Calculated properties

Task: estimate the HSE06 result for the Cd_{Sn} defect in rutile stannic oxide (charge 0, spin 1, about D2h symmetry, nucleus: Sn with 6 O at 2.06 Å, 7.07 Å from the atom with the most spin, mean of 2 alike) (remark: the isotropic part lacks core polarization).
Answer: ¹¹⁹Sn isotropic hyperfine parameter 24.9 MHz and A_dip(¹¹⁹Sn) (A∥ = A_iso + 2A_dip) -1.63 MHz